Calculations on CaMgCd [Amm2] with DFT-r2SCAN yield a solar absorptance of a flat surface of 26 %, a Q_LSP (−ε′/ε″) at 633 nm of 1.41, a reflectance R at λ = 633 nm of 77 %, a luminous transmittance in daylight (10 nm film) of 37 %, a 633 nm reflectivity contrast between light polarizations of 4 points and a ratio of the second-largest to the largest principal plasma energy of 0.97.

Calculations on Ca2BiVO6 [Cmc21] with DFT-r2SCAN yield a ρ_calc of 4.93 g/cm^3 and an E_coh per atom of 5.50 eV/atom.